lanthanum scandium lutetium oxide (La<sub>2</sub>ScLuO<sub>6</sub>) (space group Pm) / GGA-PBE / avg. NN distance at the Sc site (7 neighbors): 2.415 Å